Computed values

crystal, symmetry, method, calculated band gap [eV]
Li3O3Sc, "Pm-3m, no. 221", GW (G₀W₀@r2SCAN), 4.10
Ag2Ba9As2S7, R-3m, DFT (PBE), 0.14